DFT results

[DFT (r2SCAN)] orthorhombic V2SiO4 [Imma]: calculated band-gap energy = 1.62 eV